Computed values

Ti (titanium) (P6<sub>3</sub>/mmc), osmium diffusion by exchange with a vacancy, occupying the Ti lattice site, associated with a missing Ti atom | r²SCAN (remark: not checked against measurements; a lower path may be missing) | E<sub>m</sub> in the (001) plane: 0.99 eV | E<sub>m</sub> (3D), upper bound: 1.14 eV | highest saddle-point energy for solute jumps, relative to the most stable solute–vacancy pair: 0.99 eV
RuSi (ruthenium monosilicide) (Pm-3m), scandium diffusion by exchange with a vacancy, occupying the Ru lattice site, associated with a missing Ru atom | RPBE on r2SCAN geometries (remark: not checked against measurements; an upper bound; activation energies built on it missed their lab check) | migration barrier in all three dimensions: 3.31 eV | highest saddle-point energy for solute jumps, relative to the most stable solute–vacancy pair: 2.28 eV
Ru2Al3 (I4/mmm), Bi migration by the vacancy mechanism, starting from Bi on Ru's site and a vacancy of Ru, whose lowest pair has Bi moved to Al's site | PBEsol on r2SCAN geometries (remark: not checked against measurements; an upper bound; activation energies built on it missed their lab check) | E<sub>m</sub> in the (001) plane: 3.57 eV | E<sub>m</sub> (3D), upper bound: 7.33 eV | highest saddle-point energy for solute jumps, relative to the most stable solute–vacancy pair: 2.11 eV
Ag (elemental silver) (Fm-3m), sodium diffusion by exchange with a vacancy, occupying the Ag lattice site, associated with a missing Ag atom | PBEsol on r2SCAN geometries (remark: not checked against measurements) | migration barrier in all three dimensions: 0.68 eV | highest saddle-point energy for solute jumps, relative to the most stable solute–vacancy pair: 0.23 eV | solute–vacancy binding energy (positive = attractive): 0.12 eV